Simulation summary

1. SrYb(OH)₂Br₂ [P3m1]: r2SCAN O–H nearest-neighbor distance 0.97 Å, Yb–O nearest-neighbor distance 2.41 Å, Sr–O nearest-neighbor distance 2.45 Å, H–Br nearest-neighbor distance 2.82 Å
2. TlGeBrF₆ [P1]: r2SCAN thallium 6s occupation number per atom 0.9, occupied Tl 6s band centre relative to the VBM -5.20 eV, thallium 6p occupation number per atom 0.6, occupied Tl 6p band centre relative to the VBM -3.12 eV, germanium 4s occupation number per atom 0.5, occupied Ge 4s band centre relative to the VBM -7.63 eV
3. K₂ZrTeO₆ [Fm3̄m]: r2SCAN theoretical Eg^dir (with SOC) 3.10 eV
4. Li₇Sn₃ [P2₁/m]: r2SCAN ωp 3.21 eV, RMS Fermi velocity 6.73 ×10⁵ m/s, ρ0 × λ 33.8 ×10⁻¹⁶ Ω m², ωp,min 2.62 eV, largest intraband plasma frequency 3.70 eV, ρ0λ along the best axis 26.5 ×10⁻¹⁶ Ω m²
5. Hf3Pt3As4 [I-43d]: r2SCAN hafnium 5d occupation number per atom 2.8, occupied Hf 5d band centre relative to the VBM -2.81 eV, platinum 5d occupation number per atom 8.8, occupied Pt 5d band centre relative to the VBM -4.15 eV, arsenic 4s occupation number per atom 1.6, occupied As 4s band centre relative to the VBM -11.10 eV
6. Y₈Ge₅Bi [I4̄]: r2SCAN Y 4d partial density of states at the Fermi level per eV per Y atom 0.78, Ge 4s partial density of states at the Fermi level per eV per Ge atom 0.006, Ge 4p partial density of states at the Fermi level per eV per Ge atom 0.066, Bi 6s partial density of states at the Fermi level per eV per Bi atom 0.005, Bi 6p partial density of states at the Fermi level per eV per Bi atom 0.060
7. Sr₈Ga₂Sn [C2/m]: r2SCAN saturation magnetization 0.053 T, Fermi-level spin polarization 90 %
8. K₂NiF₄ [I4/mmm]: GW (G₀W₀@r²SCAN) theoretical bandgap 7.0 eV
9. TlBeCrS₃ [Cmcm]: HSE06 theoretical minimum direct band gap 1.83 eV, theoretical Eg^SOC 1.68 eV
10. C22H28Cl6O2Sn2 [P-1]: r²SCAN+rVV10 b-axis hole mass mh,b 2.3 mₑ
11. Y₄CBiSb [Cmcm]: r²SCAN+rVV10 stiffness coefficient c44 18.1 GPa, stiffness coefficient c55 61.9 GPa, stiffness coefficient c66 18.2 GPa
12. SrLaCuSe₂S [Cmcm]: r²SCAN+rVV10 Cu–S nearest-neighbor distance 2.45 Å, Cu–Se nearest-neighbor distance 2.46 Å, La–S nearest-neighbor distance 2.87 Å, Sr–S nearest-neighbor distance 3.03 Å